Calculated properties

Q: What does harmonic transition-state theory on RPBE//rev-vdW-DF2 give for the elementary step (CH3)3CNH2* → CH3C(CH2)(CH3)NH2* + H* on EtCp-covered Ir(111) (1.9 EtCp nm⁻²) (1.61 nm² cell) (remark: may be too fast, as any rise to the separated fragments isn't counted)?
A: The decadic logarithm of the forward rate coefficient in s⁻¹ at 200 °C is 0.0, the decadic logarithm of the forward rate coefficient in s⁻¹ at 300 °C is 2.1 and the decadic logarithm of the forward rate coefficient in s⁻¹ at 400 °C is 3.7.

Q: What does harmonic transition-state theory on rev-vdW-DF2 give for the reaction AlBr2* → AlBr* + Br* on Mo(110) (remark: this method missed its lab check on barriers; no saddle, as the path falls straight to the products)?
A: The decadic logarithm of the forward rate coefficient in s⁻¹ at 200 °C is 12.6, the decadic logarithm of the forward rate coefficient in s⁻¹ at 300 °C is 12.5, the decadic logarithm of the forward rate coefficient in s⁻¹ at 400 °C is 12.5 and the log10 of the backward rate constant in site⁻¹ s⁻¹ at 300 °C and unit coverages is 6.0.